Computed values

Calculations on the band of the Si-O stretch of OH bonded to Si (mixed with the motion of the slab's own bonds; one mode per cell) at the reacting site before the step O-HfCl3* + H → O-HfCl2* + HCl (earlier: HfCl4 binds at O-H and loses Cl as HCl) on Q³ α-cristobalite SiO2(101) surface (4.9 SiOH nm⁻²) (in-plane cell area of 1.6 nm²) with PBEsol (remark: not checked against measurements; rough, from few k-points) yield a sum of the two in-plane components of the infrared intensity per cell of 22 km/mol.